rev-vdW-DF2 predicts that Hf in place of one Co atom 3.8 Å below the Co/Si-terminated CoSi2(110) surface (Hf relaxes off the site) has a height of Hf above the clean surface's top atoms of -2.87 Å, a displacement of Hf from the lattice site of 0.92 Å, a distance from Hf to the nearest Si of 2.59 Å, a Bader charge of Hf of 1.23 e and a largest displacement of a host atom of 1.02 Å.